hybrid DFT (HSE06) predicts that a substitutional carbon impurity at the oxygen site next to a substitutional titanium impurity at the hafnium site in monoclinic hafnia (space group P2_1/c) (charge +1, spin 1/2, on the O site with 3 Hf at a mean 2.08 Å, about C1 symmetry) (remark: this charge is never the stable one) has a total spin population on the C atoms of 0.61 electrons, a total spin population on the Hf atoms of 0.05 electrons, a total spin population on the O atoms of 0.24 electrons and a total spin population on the Ti atoms of 0.09 electrons.